Computed values

NbW, (111) film, about 7 Å thick, with Ta for the outermost Nb | AM05 | workfunction: 3.08 eV
MgAgBi (F-43m), (110) surface, 7.0 Å film | PBEsol | workfunction: 4.17 eV